{"formula": "bare (010) β-Ga2O3", "case": "surface Ga atom (bonded to 3 O, and to Cl of the adsorbate; 0.2 Å below the adsorbate-free surface's top heavy atom) beside reacted AlMe2Cl (split into CH3AlCl (on Ga and O) and CH3 (on Ga)), areal coverage of 0.73 per square nanometer", "xc": "r2SCAN ΔSCF on r2SCAN+rVV10 geometries", "remark": "its lab check passed, but had no case like this; the surface is metastable, as it has a lower form; other products may be lower", "E_B(Ga 2p3/2) − E_B(substrate Ga 2p3/2) [eV]": 0.14, "initial-state Ga 2p3/2 chemical shift referenced to the substrate signal [eV]": 0.22, "Ga 2p3/2 XPS shift due to final-state effects, measured from the substrate's own peak [eV]": -0.08}
{"formula": "a Ga vacancy near the interface of SiO2 on the polar faces of Al0.25Ga0.75N", "case": "3.9 Å into the Al0.25Ga0.75N from interface 2, the N face, (000-1), of Al0.25Ga0.75N against SiO2, at a site bonded to 4 N", "xc": "r2SCAN", "remark": "one site in one model; the defect moves or rebonds away from this site; includes a wider rearrangement of the stack; not converged with the cell's size; the same calculation in HSE06 missed its lab check", "spacing of the (q/q−1) and (q+1/q) charge transition levels, U_eff = ε(q/q−1) − ε(q+1/q), at q = +3 [eV]": 0.70}
{"formula": "unsaturated bond on a Ge atom bonded to three other Ge atoms, close to the interface of HfO2 on Ge(001)", "case": "0.7 Å into the Ge from interface 2, the lower (001) face of Ge against HfO2, total charge 0, reaction: Ge-H → bare Ge + H on a nearby anion", "xc": "HSE06", "remark": "one path at one site in one model; not checked against measurements", "forward activation energy [eV]": 0.74, "backward barrier [eV]": 1.50, "reaction energy, ΔE [eV]": -0.76}
{"formula": "amorphous SiO2 with 4.1 F per nm²", "case": "etch step (*O)2SiF2 + CF4(g) → (*O)SiF3 + *OCF3 (CF4 breaking the Si-O back bond; once the site has reacted with 1 HF), at the Si that starts bonded to F at 1.56, F at 1.57, O at 1.60 and O at 1.60 Å, whose 1.60 Å bond breaks, 1.45 nm² cell", "xc": "r2SCAN+rVV10", "remark": "one patch of a glass that a learned potential made; one site of one small amorphous model; the surface is metastable, as it has a lower form; charges from the smooth valence density", "atoms-in-molecules charge on the reacting silicon atom in the transition structure [e]": 3.29, "atoms-in-molecules charge on the reacting oxygen atom in the transition structure [e]": -1.56, "atoms-in-molecules charge on the reacting carbon atom in the transition structure [e]": 2.62, "atoms-in-molecules charge on the reacting fluorine atom in the transition structure [e]": -0.81}
{"formula": "HF-induced splitting of SiH3-GeH3 (SiGe model cluster) at its Si–Ge bond with H3O⁺ as co-reactant under aqueous conditions", "case": "extra explicit H2O: 3, etchant: 1 mol/L, preassociated, mechanism: associative, path: alternative to lowest found", "xc": "ωB97M-V/SMD//B3LYP-D4", "remark": "this method missed its lab check; ωB97M-V's barriers for Ge and SiGe are far above those from measured etch rates", "Gibbs free energy barrier at 25 °C (largest rise from the reactants or any preceding minimum) [kJ/mol]": 122.0}
{"formula": "single tungsten adatom on Ru(0001) whose surface layer is a quarter Mo", "xc": "transition-state theory on r2SCAN+rVV10", "remark": "not checked against measurements; the added element's arrangement is assumed", "adatom hop rate per path along the easy diffusion direction at 25 °C [s⁻¹]": 1.2e-07, "adatom hop rate per path along the easy diffusion direction at 100 °C [s⁻¹]": 0.00093, "adatom hop rate per path along the easy diffusion direction at 250 °C [s⁻¹]": 26, "adatom hop rate per path along the easy diffusion direction at 400 °C [s⁻¹]": 7400}
{"formula": "Ta2AlC", "sg": "P63/mmc", "case": "Rh migration by the vacancy mechanism, on Al's site, paired with a vacancy of Al", "xc": "r2SCAN", "m_Rh, lowest-energy state [μ_B]": 0, "ΔV_rel (ground state) [Å³]": 2.7, "shortest Rh–Al interatomic distance in the most stable configuration [Å]": 2.56, "shortest Rh–Ta interatomic distance in the most stable configuration [Å]": 2.73}
{"formula": "alpha-aluminum(III) oxide", "sg": "R-3c", "case": "Zr_Al-Hf_Al pair, charge +1, spin 1/2, about C3 symmetry, nucleus: Al with 6 O at 1.83 to 2.01 Å, 3.49 Å from the atom with the most spin, mean of 3 alike", "xc": "PBEsol on HSE06 geometries", "remark": "the isotropic part lacks core polarization", "isotropic component of the aluminum-27 hyperfine interaction [MHz]": 3.07, "²⁷Al anisotropic hyperfine constant b (A∥ = a + 2b) [MHz]": 0.46}
{"formula": "rock salt Al0.75Sc0.25N with C on 4.17% of the anion sites and O on 4.17% of the anion sites", "case": "stress-free, one quasi-random Al36Sc12C2N44O2 cell", "xc": "LDA", "remark": "not checked against measurements", "lattice parameter a [Å]": 4.146}
{"formula": "wurtzite ZnO", "sg": "P63mc", "case": "N on O's site next to Na on Zn's site, charge -1, C3v symmetry", "xc": "PBEsol at r2SCAN's lattice", "mean N–Zn distance (defect N to 3 Zn neighbours) [Å]": 1.906}
{"formula": "indium mononitride", "case": "point defect C_In, 1×10²⁰ cm⁻³ defects in the +1 charge state, C displaced from the lattice site on relaxation, without phonon–carrier scattering", "xc": "HSE06 (partly with r2SCAN force constants) + T-matrix and Boltzmann transport", "remark": "the same calculation in r2SCAN missed its lab check on dopants that give free carriers; from a small supercell, whose images affect the defect strongly; rough, as an atom is too loosely held to be harmonic", "mean phonon-defect scattering rate τ⁻¹ at 0.5 THz from the mass perturbation V_M alone [ns⁻¹]": 0.014, "mean phonon-defect scattering rate τ⁻¹ at 1 THz from the mass perturbation V_M alone [ns⁻¹]": 0.21, "mean phonon-defect scattering rate τ⁻¹ at 1.5 THz from the mass perturbation V_M alone [ns⁻¹]": 0.94, "mean phonon-defect scattering rate τ⁻¹ at 2 THz from the mass perturbation V_M alone [ns⁻¹]": 2.7, "mean phonon-defect scattering rate τ⁻¹ at 3 THz from the mass perturbation V_M alone [ns⁻¹]": 18, "mean phonon-defect scattering rate τ⁻¹ at 4 THz from the mass perturbation V_M alone [ns⁻¹]": 47}
{"formula": "cubic scandium sesquioxide", "sg": "Ia-3", "case": "N_O-Mg_Sc pair, global-minimum configuration found for each charge state", "xc": "DD-r2SCAN", "remark": "the supercell may bias an open shell's anisotropy; not checked against measurements", "(dE_f/dε_∥)_min over orientations, (001) biaxial strain, tension positive, q = +3, E_F = E_VBM [meV/%]": -120, "maximum dE_f/dε over defect orientations for biaxial tensile strain in the (001) plane, q = +3, E_F at the VBM [meV/%]": -79, "dE_f/dε for uniaxial stress ∥ [110] (ε > 0 in tension, q = +3, E_F = E_VBM, min. over orientations) [meV/%]": -82, "max ∂E_form/∂ε for [110] uniaxial stress, tension positive, maximum taken over orientations, charge state q = +3, ε_F = VBM [meV/%]": -13}
{"formula": "rhombohedral yttrium oxide fluoride", "case": "point defect Au_Y", "xc": "r2SCAN with HSE06 band edges", "remark": "spin-orbit coupling matters here, and is left out; less sure for a partly filled d or f shell; the host's gap may be too narrow", "(0/-) level relative to the valence band maximum [eV]": 2.84, "(0/-) level's depth below the conduction band minimum [eV]": 3.80, "(-/2-) level relative to the valence band maximum [eV]": 3.15, "(-/2-) level's depth below the conduction band minimum [eV]": 3.49}
{"formula": "[Hf(OH)2(H2O)6]²⁺ + C10H16N2O8 = [Hf(C10H14N2O8)(H2O)2]²⁺ + 6 H2O (aqueous)", "case": "ligand, in any protonation state: ethylenediaminetetraacetate", "xc": "r2SCAN-D4/SMD//B3LYP-D4 with 12 explicit outer waters", "remark": "not checked against measurements, and ωB97M-V/SMD's mean absolute error on binding constants is 2.5 log units", "log_10 K (25 °C)": 14.4}
{"formula": "amorphous In-Zn-O with In:Zn = 5:1", "case": "In atom (bonded to 5 O; 3.70 Å from the defect) at an O vacancy (charge +2; the missing O was bonded to 3 In; nearest metals In at 1.9 Å, In at 2.0 Å, In at 2.2 Å, In at 3.7 Å and In at 3.9 Å)", "xc": "r2SCAN", "remark": "such values missed their lab check, which had only other elements; a learned potential made the glass", "quadrupole coupling constant C_Q of ¹¹⁵In [MHz]": -162, "quadrupolar asymmetry parameter η_Q": 0.22}
{"formula": "surface reaction Si3H8* → SiH3SiH2SiH2* + H* on NiSi (111), Ni/Si-terminated, carrying 1.9 Cp per nm² beforehand", "case": "supercell area of 1.54 nm²", "xc": "optB88-vdW//rev-vdW-DF2", "remark": "the same calculation in rev-vdW-DF2 missed its lab check on clean surfaces' barriers; getting through the layer probably has a higher barrier", "intrinsic activation energy of the surface step, from the adsorbed reactant [eV]": 0.31, "transition-state energy relative to the separately adsorbed products [eV]": 1.61, "E_a,app (from the gas-phase reactant) [eV]": -0.48}
{"formula": "gas-phase abstraction Rh(EtCp)(CO)2 + CH3 → Rh(cyclo[C(CH2CH2)CHCHCHCH])(CO)2 + CH4", "xc": "r2SCAN-D4//ωB97X-D3(BJ)", "remark": "the same calculation in ωB97M-V missed its lab check on activation energies", "activation enthalpy ΔH‡ at 298 K for the doublet pathway from isolated reactants [kJ/mol]": 39.5}
{"formula": "4H-carborundum", "case": "Mg_Si-Be_Si pair, Si(h)–Si(h) pair, M = 2 μB (q = 0), M = 1 μB (q = -1), metastable at q = -1", "xc": "DD-r2SCAN", "remark": "the spin is unsure; the carrier changes its orbital on the way; such barriers missed their lab check, and real ones can be far lower", "hole capture barrier E_b (classical, CCD, initial charge state q = -1) [eV]": 0.33, "activation barrier for capture of a hole at charge -1, Marcus model [eV]": 0.21}
{"formula": "gas-phase ion-pair formation e⁻ + Cu(nacnac)(SMe2) → Cu(SMe2)⁻ (as loosely held pieces) + nacnac⁺ (rearranged) + e⁻", "case": "nacnac: N,N'-dimethyl-2,4-pentanediiminato", "xc": "PBE0-D3(BJ)//ωB97X-D3(BJ)", "remark": "not checked against measurements; a ground state's spin is unsure", "thermochemical threshold at 0 K [eV]": 7.39}
{"formula": "GaAs(110) (bare)", "case": "band of the symmetric C-H stretch of CH3 bonded to N (2 modes per cell) at the reacting site after the step SiMe3(NMe2) → SiMe3* + NMe2*, 1.4 nm² surface cell", "xc": "rev-vdW-DF2", "remark": "the product may have lower forms", "ω_harm (intensity-weighted mean) [cm-1]": 2835}
{"formula": "hafnium zirconate", "sg": "Pc", "case": "point defect Fe_Hf, N↑ − N↓ equivalent to 4 μB at q = +2 and 5 μB at q = +1, higher-lying local minimum at q = +2", "xc": "HSE06", "remark": "the same atoms are lower as another defect; may be a broken-symmetry spin state; the spin is unsure; from an extrapolated curve; such values missed their lab check", "E_rel (q = +2, from the q = +1 geometry) [eV]": 0.97, "Huang–Rhys factor for lattice relaxation after the charge-state change +1 → +2, evaluated in charge state +2": 30}
{"formula": "gaseous Sc(OH)2", "case": "name: dihydroxoscandium", "xc": "G0W0@ωB97X-D3(BJ)//ωB97X-D3(BJ)", "remark": "not checked against measurements", "binding energy of occupied level 7, counted from the highest, with levels of like energy grouped [eV]": 38.6, "binding energy of occupied level 8, counted from the highest, with levels of like energy grouped [eV]": 39.1}
{"formula": "vanadium disilicide", "sg": "P6222", "case": "point defect F_i, ground-state configuration, F adjacent to 1 Si and 2 V, F2 gas as the F reservoir", "xc": "PBEsol on rescaled r2SCAN geometries", "remark": "not checked against measurements", "solution energy E_sol excluding zero-point energy [eV]": 1.48, "impurity solution energy after r2SCAN zero-point correction [eV]": 1.53}
{"formula": "(001)-oriented ferroelectric PbZr0.5Ti0.5O3 film (P4mm) sandwiched between short-circuited TiN(001) electrodes", "case": "17 cation planes thick, ending in PbO, ordered alloy, rock-salt TiN strained to fit the film, abrupt single-domain model, planes counted from the interface that the polarization points away from", "xc": "r2SCAN+rVV10", "remark": "not checked against measurements; the electrode is strained by up to 5.5%", "average Bader charge of the cations in cation plane 7 [e]": 1.40, "average Bader charge of the cations in cation plane 8 [e]": 2.45, "average Bader charge of the cations in cation plane 9 [e]": 1.40, "average Bader charge of the cations in cation plane 10 [e]": 2.45, "average Bader charge of the cations in cation plane 11 [e]": 1.40, "average Bader charge of the cations in cation plane 12 [e]": 2.45}